First-principles data

With r2SCAN, we obtain for a Sn-for-Sb substitution in a sheet of ScSbSeTe$_{2}$ (1 in 7) (remark: doubtful) an electron work function of 5.27 eV.

Calculations on the orthorhombic TiPdSi$_{2}$ (100) surface in Pmn2$_{1}$, No. 31 (5.9 Å film) with PBE yield an electron work function of 4.43 eV.

With PBE, we obtain for the orthorhombic HfTiSi$_{2}$ (010) surface in Pmc2$_{1}$, No. 26 (10.3 Å film) an electron work function of 3.94 eV.

Calculations on the (010) surface of NbWMo in Fmm2 (4.6 Å film) with PBEsol yield an electron work function of 4.58 eV.

With PBE, we obtain for a (010) surface slab of WZrSi$_{2}$ (about 10 Å thick (on the ordered crystal's own axes), with V for the outermost Zr) an electron work function of 4.21 eV.

Calculations on the monoclinic NbW$_{6}$ (110) surface in C2/m, No. 12 (8.8 Å film) with PBE yield an electron work function of 4.57 eV.

With PBEsol, we obtain for the (111) surface of Al3Zn in Pm-3m (7.0 Å film) an electron work function of 4.12 eV.

With PBEsol, we obtain for the (11-20) surface of TaRu in R-3m (8.7 Å film) an electron work function of 4.11 eV.